Simulation summary

We ran optB88-vdW on NbHfCN in I4$_1$md, No. 109 and found that its formation energy is -1.28 eV/atom.
We ran PET-OMat-S (machine-learned potential) on V$_8$MoNb$_3$ in P$\bar{4}$m2, No. 115 and found that its bulk modulus is 181 GPa.
We ran PET-OMAD-S (machine-learned potential) on NaCu2PSe3S in Cm and found that its volume is 20.9 Å³/atom.
When CrIr3 in Pm-3m (+2% uniaxial strain along [111]) is calculated with MACE-MPA-0 (machine-learned potential) (remark: without LO-TO splitting), the highest zone-center phonon frequency is 181 cm-1.
We ran DFT (r2SCAN) on Na5BiF8 in C2/m and found that its density is 3.628 g/cm³, its mean distance to the nearest neighbour is 2.233 Å, its lattice constant a is 11.56 Å, its lattice constant b is 6.678 Å, its lattice constant c is 6.833 Å and its β of the conventional cell is 124.4 °.
We ran HSE06+D3 on AsSeCl in P3m1 (remark: without LO-TO splitting) and found that its highest zone-center phonon frequency is 289 cm-1.
We ran r2SCAN+D4 on GaSb$_2$O$_4$Br in P4/mmm, No. 123 and found that its onset of strong absorption (10 per μm) is 3.281 eV, its reflectance at 589 nm is 20.80 %, its refractive index at 589 nm is 2.676, its extinction coefficient at 589 nm is 0.020, its refractive index at 193 nm is 1.740 and its extinction coefficient at 193 nm is 2.196.
We ran DFT (r2SCAN) on cubic FeSrO$_3$ (ε$_{biax}$ = +3% in the (110) plane) and found that its volume is 11.7 Å³/atom.